Q: What does r2SCAN+rVV10 give for the reaction Hhfac → hfac* + H* (by O-H scission, opening one of the surface's Si-O bonds; Hhfac = hexafluoroacetylacetone (enol)) on amorphous SiO₂ surface with an OH density of 4.1 nm⁻² (1.45 nm² cell) (remark: this method missed its lab check on barriers; one patch of a glass that a learned potential made; the slab has a lower form)?
A: The activation barrier relative to the adsorbed state is 1.03 eV and the E_TS relative to the separated reactants is 0.11 eV.

Q: What does r2SCAN+rVV10 give for the reaction SiHCl(g) + H* → SiH2Cl* (insertion in a surface bond) at a surface Si atom on H-covered Si(110) (1.25 nm² cell) (remark: not checked against measurements)?
A: The E_a from the adsorbed state is 0.10 eV, the E_TS relative to separated reactants is -0.67 eV and the activation energy of the reverse reaction is 1.79 eV.